{"formula": "aqueous cleavage of the Si-O bond of Si(CH3)-O at a corner of the cage Si4O6, whose other corners bear H (a cluster model of a low-k organosilicate) by HF with H3O⁺", "case": "associative reaction path, 1 M etchant as a preformed complex, 3 added explicit waters", "xc": "LC-ωPBE-D3(BJ)/SMD//B3LYP-D4", "remark": "this method missed its lab check", "ΔG of the reactant complex vs. separated reactants (25 °C) [kJ mol⁻¹]": 34.0, "free energy of the adduct intermediate relative to the isolated reactants at 25 °C [kJ mol⁻¹]": 72.0, "free energy of the second transition state (Si–O bond breaking and 2 hydrogen transfers) with respect to the isolated reactants at 25 °C [kJ mol⁻¹]": 76.4, "ΔG of the product complex vs. separated reactants (25 °C) [kJ mol⁻¹]": -44.5}
{"formula": "the aqueous cleavage of the In-P bond of In(OH)2(H2O)-PH2 (a cluster model of InP) by water", "case": "no further explicit waters, etchant at 1 mol/L, hydrolysis", "xc": "r²SCAN-D4/SMD//B3LYP-D4", "remark": "this method missed its lab check; includes the metal's uptake of water; the metal may hold too few waters", "ΔG of the reactant complex vs. separated reactants (25 °C) [kJ mol⁻¹]": -1.5, "activation free energy with respect to the isolated reactants at 25 °C (In–P scission with In–O formation and H transfer) [kJ mol⁻¹]": 111.4, "ΔG of the product complex vs. separated reactants (25 °C) [kJ mol⁻¹]": 47.3}
{"formula": "aqueous-phase scission of the scandium–oxygen bond in Sc(OH)F(H2O)-OSc(OH)2(H2O) (a molecular model for Sc2O3) by H3PO4", "case": "plus 3 explicit H2O, etchant conc. 1 M, route beginning with attachment of the incoming group to the metal", "xc": "ωB97M-V/C-PCM//B3LYP-D4", "remark": "this method missed its lab check; includes the metal's uptake of water; the metal may hold too few waters; forms with a further bridge, which can be much lower, were left out", "ΔG of the reactant complex vs. separated reactants (25 °C) [kJ mol⁻¹]": -92.0, "G_rel of the 1st TS (forming Sc–O bond, 25 °C, zero at separated reactants) [kJ mol⁻¹]": -95.4, "Gibbs free energy of the first intermediate (bond intact, new non-water ligand on the metal) relative to the separated reactants at 25 °C [kJ mol⁻¹]": -152.7, "ΔG of the second intermediate vs. separated reactants (bond intact, new ligand other than H2O on the metal, 25 °C) [kJ mol⁻¹]": -114.5, "ΔG of the product complex vs. separated reactants (25 °C) [kJ mol⁻¹]": -104.7}
{"formula": "the aqueous cleavage of the Si-O bond of SiF3-OPO(OH)2 (a cluster model of phosphosilicate glass) by water (helped by H3PO4)", "case": "3 further explicit waters, etchant at 1 mol/L, associative path", "xc": "ωB97M-V/SMD//B3LYP-D4", "remark": "this method missed its lab check", "ΔG of the reactant complex vs. separated reactants (25 °C) [kJ mol⁻¹]": 1.3, "G_rel of the 1st TS (forming Si–O bond, 25 °C, zero at separated reactants) [kJ mol⁻¹]": 4.1, "Gibbs energy change from the separated reactants to the first intermediate (adduct) at 25 °C [kJ mol⁻¹]": -17.6, "TS2 free energy referenced to the free reactants (H-transfer step, T = 25 °C) [kJ mol⁻¹]": -2.9, "ΔG(separated reactants → adduct Int2) at 25 °C [kJ mol⁻¹]": -29.2, "Gibbs free energy of TS3 (Si-O bond cleavage) relative to the separated reactants at 25 °C [kJ mol⁻¹]": -4.8}
{"formula": "the aqueous cleavage of the Si-N bond of Si(OH)3-NHSiH3 (a cluster model of silicon nitride) by water (helped by HF)", "case": "3 further explicit waters, etchant at 1 mol/L, associative path", "xc": "LC-ωPBE-D3(BJ)/SMD//B3LYP-D4", "remark": "this method missed its lab check", "ΔG of the reactant complex vs. separated reactants (25 °C) [kJ mol⁻¹]": 26.3, "G_rel of the 1st TS (forming Si–O bond, 25 °C, zero at separated reactants) [kJ mol⁻¹]": 52.6, "free energy of the adduct intermediate relative to the isolated reactants at 25 °C [kJ mol⁻¹]": 30.7, "ΔG of the product complex vs. separated reactants (25 °C) [kJ mol⁻¹]": -24.2}
{"formula": "Si-O bond breaking by F⁻(aq) in SiO2 modeled as a Si(OSiH3)(OH)F-OSiH3 cluster", "case": "1 M etchant, 3 more waters treated explicitly, associative channel", "xc": "ωB97M-V/C-PCM//B3LYP-D4", "remark": "this method missed its lab check", "ΔG of the reactant complex vs. separated reactants (25 °C) [kJ mol⁻¹]": 16.5, "G_rel of the 1st TS (forming Si–F bond, 25 °C, zero at separated reactants) [kJ mol⁻¹]": 24.7, "free energy of the adduct intermediate relative to the isolated reactants at 25 °C [kJ mol⁻¹]": -4.4, "Gibbs energy of the Si–O cleavage transition state (TS2) at 25 °C measured from the reactants at infinite separation [kJ mol⁻¹]": 61.9, "ΔG of the product complex vs. separated reactants (25 °C) [kJ mol⁻¹]": 12.1}
{"formula": "Si-Si bond-breaking attack of HF2⁻(aq) on the SiH2(OH)-Si(OH)3 cluster model of silicon", "case": "1 M etchant, 3 more waters treated explicitly, associative channel", "xc": "LC-ωPBE-D3(BJ)/SMD//B3LYP-D4", "remark": "this method missed its lab check", "ΔG of the reactant complex vs. separated reactants (25 °C) [kJ mol⁻¹]": 6.8, "G_rel of the Si–F bond-forming, H-transfer transition state TS1 (25 °C, zero at separated reactants) [kJ mol⁻¹]": 60.0, "Gibbs energy change from the separated reactants to the first intermediate (adduct) at 25 °C [kJ mol⁻¹]": 9.5, "ΔG of TS2 vs. separated reactants (Si–F formation, 25 °C) [kJ mol⁻¹]": 84.7, "ΔG(separated reactants → adduct Int2) at 25 °C [kJ mol⁻¹]": 56.9, "Gibbs energy of the third transition state relative to the separated reactants (Si-Si breaks, 25 °C) [kJ/mol]": 109.4}
{"formula": "Si–O bond cleavage at SiF2-O in the SiF2O(SiH2O)2 ring (a cluster model of strained SiO2) by HF in aqueous solution", "case": "1 M etchant, 3 more waters treated explicitly, associative channel", "xc": "PBE0-D3(BJ)/SMD//B3LYP-D4", "remark": "this method missed its lab check", "ΔG of the reactant complex vs. separated reactants (25 °C) [kJ mol⁻¹]": 23.8, "ΔG(separated reactants → TS1) for Si-F formation with 2 H transfers at 25 °C [kJ mol⁻¹]": 45.2, "free energy of the adduct intermediate relative to the isolated reactants at 25 °C [kJ mol⁻¹]": 28.0, "free energy of the second transition state (Si–O bond breaking and hydrogen transfer) with respect to the isolated reactants at 25 °C [kJ mol⁻¹]": 38.7, "ΔG of the product complex vs. separated reactants (25 °C) [kJ mol⁻¹]": 11.8}
{"formula": "Sc-O hydrolysis step in acidic wet etching of Sc2O3 (modeled by the Sc(OH)F(H2O)-OSc(OH)2(H2O) cluster) with aqueous H3O⁺", "case": "microsolvated by 3 additional H2O, c(etchant) = 1 mol/L, bond hydrolysis", "xc": "LC-ωPBE-D3(BJ)/SMD//B3LYP-D4", "remark": "this method missed its lab check; includes the metal's uptake of water; the metal may hold too few waters; forms with a further bridge, which can be much lower, were left out", "ΔG of the reactant complex vs. separated reactants (25 °C) [kJ mol⁻¹]": -104.3, "free energy change from the separate reactants to the Sc-O bond-breaking transition state at 25 °C [kJ mol⁻¹]": -46.6, "ΔG of the product complex vs. separated reactants (25 °C) [kJ mol⁻¹]": -59.1}
{"formula": "the aqueous cleavage of the Ge-O bond of GeCl(OH)2-OGeH3 (a cluster model of GeO2) by water", "case": "3 further explicit waters, in pure water, associative path", "xc": "PBE0-D3(BJ)/SMD//B3LYP-D4", "remark": "this method missed its lab check", "ΔG of the reactant complex vs. separated reactants (25 °C) [kJ mol⁻¹]": 8.9, "G_rel of the 1st TS (forming Ge–O bond, 25 °C, zero at separated reactants) [kJ mol⁻¹]": 26.6, "Gibbs energy change from the separated reactants to the first intermediate (adduct) at 25 °C [kJ mol⁻¹]": 12.9, "ΔG(separated reactants → adduct Int2) at 25 °C [kJ mol⁻¹]": 20.4, "ΔG(INT3, adduct) vs. separated reactants at 25 °C [kJ mol⁻¹]": 12.0, "ΔG(isolated reactants → Ge–O cleavage TS4) at 25 °C [kJ mol⁻¹]": 30.5}
{"formula": "Si-O hydrolysis step in acidic wet etching of SiO2 (modeled by the Si(OH)2F-OSiH3 cluster) with aqueous H3O⁺", "case": "no further explicit waters, etchant at 1 mol/L, associative path", "xc": "ωB97M-V/SMD//B3LYP-D4", "remark": "this method missed its lab check; with so few waters the separated reactants lie too high, so the etchant seems too reactive", "ΔG of the reactant complex vs. separated reactants (25 °C) [kJ mol⁻¹]": 7.5, "G_rel of the Si–O bond-forming, H-transfer transition state TS1 (25 °C, zero at separated reactants) [kJ mol⁻¹]": 82.3, "free energy of the adduct intermediate relative to the isolated reactants at 25 °C [kJ mol⁻¹]": 53.6, "Gibbs energy of the Si–O cleavage transition state (TS2) at 25 °C measured from the reactants at infinite separation [kJ mol⁻¹]": 82.8, "ΔG of the product complex vs. separated reactants (25 °C) [kJ mol⁻¹]": 42.5}
{"formula": "reaction [Si(OH)3–OB(OH)3]⁻(aq) + HF2⁻(aq) (Si–O cleavage, borosilicate glass cluster model)", "case": "1 M etchant, 3 more waters treated explicitly, associative channel", "xc": "r²SCAN-D4/SMD//B3LYP-D4", "remark": "this method missed its lab check; continuum solvation is poor at so high a charge", "ΔG of the reactant complex vs. separated reactants (25 °C) [kJ mol⁻¹]": -7.7, "G_rel of the 1st TS (forming Si–F bond, 25 °C, zero at separated reactants) [kJ mol⁻¹]": 45.2, "free energy of the adduct intermediate relative to the isolated reactants at 25 °C [kJ mol⁻¹]": 35.6, "free energy of the second transition state (Si–O bond breaking and 2 hydrogen transfers) with respect to the isolated reactants at 25 °C [kJ mol⁻¹]": 42.8, "ΔG of the product complex vs. separated reactants (25 °C) [kJ mol⁻¹]": -10.3}